Compound  Symmetry  Theory  Nearest-neighbour Cu–Al distance [angstrom]  Nearest-neighbour Zn–Al distance [angstrom]  Nearest-neighbour La–Al distance [angstrom]
La2CuZnAl6  #99  DFT (r2SCAN)  2.42  2.48  3.21